{"formula": "AgZn16Si15O48", "sg": "P1, #1", "xc": "DFT-r2SCAN", "shear modulus of elasticity [GPa]": 48, "Young's modulus (Y) [GPa]": 121}